Computed values

Task: estimate the r²SCAN result for Zr2TiWN4 in C2/m (-1.5% biaxial strain in the (100) plane).
Answer: longest Zr–neighbour distance in the first coordination sphere 2.266 Å and lattice strain perpendicular to the (100) planes 1.399 %

Task: estimate the r²SCAN result for zirconium palladium silicide (ZrPdSi) in Pnma (+4.5% isotropic strain within the (001) plane).
Answer: longest Zr–neighbour distance in the first coordination sphere 3.598 Å and lattice strain perpendicular to the (001) planes -2.865 %

Task: estimate the r²SCAN result for barium yttrium zirconium oxide (Ba2YZrO6) in C2/m (15 GPa).
Answer: longest Zr–neighbour distance in the first coordination sphere 2.050 Å and ΔV/V0 -9.531 %

Q: What does r2SCAN+D3(BJ) give for HfZr2S3Se3 in Cm (+0.8% isotropic strain within the (001) plane)?
A: The longest Zr–neighbour distance in the first coordination sphere is 2.699 Å and the lattice strain perpendicular to the (001) planes is -0.373 %.